Calculated properties

Calculations on Ba9In4 intermetallic (space group I4/m) with r2SCAN yield a volume of 45.8 Å³ per atom.
With PET-MAD-S 1.6 (machine-learned potential), we obtain for the (10-10) surface of vanadium molybdenum phosphide VMoP2 (space group P-3m1) (10.9-Å-thick slab) a surface energy of 1.72 J/m².